Y₃Ru₂Au (space group P4/mmm, no. 123), (1 1 0) surface, 9.6 Å film by SevenNet-l3i5 (machine-learned potential) → surface energy 0.9 J m⁻²
InAlTe3 (space group P21/c) by DFT (PBEsol) → bulk elastic modulus 23 GPa
Al₂NP (space group Pmc2₁, no. 26) by PET-OMAD-S+D3(BJ) (machine-learned potential) → volume 14 Å³/atom
BaCF (space group C2/m, no. 12), (0 1 0) surface, 6.5 Å film by HSE06 hybrid DFT → ionization potential (IP) 4.7 eV
La₂O₃ (space group R3̄c, no. 167), substitutional sulfur impurity at the oxygen site, 1 in 18 by HSE06 hybrid DFT → unit-cell parameter a 6.276 Å, unit-cell edge length c 16.09 Å, mean dopant–neighbour distance over the 4 closest atoms 2.890 Å, volumetric strain based on volume per atom 3.842 %
Cu3SbTe4 (space group Fmm2) by DFT (PBEsol) → volume 27 Å³/atom
Hf₃MnN (space group Cmcm, no. 63), neutral nitrogen vacancy, 30-atom cell by DFT (PBEsol) → density of states within about 0.4 eV of the Fermi energy 0.848 states/eV per atom
CaPdIn (space group P31m, no. 157), neutral palladium vacancy (next to 3 Ca and 6 In), 27-atom cell, from the pure elements by r2SCAN meta-GGA → energy of formation 1.7 eV
HgO (space group C2/c), neutral O vacancy, 36-atom cell, Hg-rich by r2SCAN+D3(BJ)+SOC (remark: doubtful: it includes the strain energy of another functional's geometry) → energy of formation 0.4 eV
Ag₂CuIn₄ (space group C2/m, no. 12) by BEEF-vdW (remark: doubtful: it includes the strain energy of another functional's geometry) → enthalpy of formation 0.1 eV per atom
RbAgInCl₆ (space group C2, no. 5) by HSE06 hybrid DFT (remark: doubtful: it includes the strain energy of another functional's geometry) → enthalpy of formation -1.1 eV per atom
BiF3 (space group Pnma), (100) surface, 16.3 Å film by HSE06 hybrid DFT → surface energy 0.4 J m⁻²
Ag₃ScAl₂O₆ (space group C2/m, no. 12) by WC (remark: doubtful: it includes the strain energy of another functional's geometry) → energy of mixing ΔE_mix (reference states: AgAlO₂ and AgScO₂, both in space group R3̄m) 24.67 meV per atom
Fe4Ni3Pt3Cu2 (space group I4/mmm) by GAM (remark: doubtful: it includes the strain energy of another functional's geometry) → energy of mixing ΔE_mix (reference states: Fe₂Ni₃Cu and Fe₂Pt₃Cu, both in space group P4/mmm) -7.864 meV per atom
Mg₄Ag₂Cu (space group R3̄m, no. 166), substitutional tin impurity at the magnesium site (11-fold site), 1 in 16 by DFT (PBEsol) → density of states within about 0.4 eV of the Fermi energy 0.328 states/eV per atom
L12 TiRh₃, substitutional rhenium impurity at the titanium site, 1 in 8 by DFT (PBEsol) → density of states within about 0.4 eV of the Fermi energy 0.756 states/eV per atom
BaVAs₂O₈ (space group C2/m, no. 12), (1 0 0) surface, 8.2 Å film by HSE12s (remark: doubtful: this k-mesh is coarse for a metal) → ionization potential (IP) 7.7 eV
TiNi₄Cu₃ (space group Fmmm, no. 69), substitutional tantalum impurity at the titanium site, 1 in 4 by PET-OMAD-S (machine-learned potential) → substitution energy 0.5 eV
Tl₄ZrSe₄ (space group C2/m, no. 12), two-dimensional crystal, 1 layer by r2SCAN+rVV10 → electron affinity (EA) 3.2 eV
Er₄Co₄BC₃ (space group Fmmm, no. 69) by HSE06 hybrid DFT → density of states within about 0.4 eV of the Fermi energy 0.224 states/eV per atom, spin polarization ratio near the Fermi energy 24.77 %, largest single-site spin moment (m_max) 2.963 μ_B
Hf2N2Se (space group Immm), (010) surface, 12.3 Å film by r2SCAN+D3(BJ) → computed smallest direct gap 2.683 eV
IrPtNi₂Al₄ (space group I4mm, no. 107), (1 0 0) surface, 6.1 Å film by MACE-MPA-0 (machine-learned potential) → surface energy 1.5 J m⁻²
SrCa₃Au₈Al₄ (space group Imm2, no. 44) by PET-OMat-S (machine-learned potential) → speed of sound (shear waves, polycrystal) 1.806 km s⁻¹, Debye temperature from elastic wave velocities 212.3 K
MoZn₃ (space group P6₃/mmc, no. 194), (0001) surface, 4.4 Å film by HSE06 hybrid DFT (remark: doubtful) → vacuum work function 4.2 eV